Compound, Space group, System, Method, Cell volume per atom [Å3/atom]
YGe3, Cmcm, at 2 GPa, DFT-PBEsol, 19.6
L12 PtNi3, -, "AFM, alternating (111) planes", DFT-r2SCAN, 11.8